{"compound": "AlSeCl7", "space_group": "P1, No. 1", "method": "r2SCAN+rVV10", "E_f [eV per atom]": -1.12}
{"compound": "Sc2Ni7", "space_group": "P63/mmc", "method": "r²SCAN", "E_f [eV per atom]": -0.36}